Simulation summary

β-K2CO3 in C2/c, no. 15, conduction electrons; HSE06 + spin-orbit coupling; S at carrier concentration 1e+18 cm⁻³ and T = 600 K: -516 uV/K; S at carrier concentration 1e+19 cm⁻³ and T = 600 K: -320 uV/K; S at carrier concentration 1e+20 cm⁻³ and T = 600 K: -140 uV/K
Ta2O5 in Cm, no. 8, conduction electrons; r2SCAN + spin-orbit coupling; S at carrier concentration 1e+18 cm⁻³ and T = 600 K: -736 uV/K; S at carrier concentration 1e+19 cm⁻³ and T = 600 K: -537 uV/K; S at carrier concentration 1e+20 cm⁻³ and T = 600 K: -340 uV/K; S at carrier concentration 1e+21 cm⁻³ and T = 600 K: -146 uV/K